First-principles data

At the r²SCAN level, TiTaNbCo (F-43m) shows a density of electronic states g(E) within roughly 0.4 eV on either side of the Fermi level of 0.974 states/eV per atom.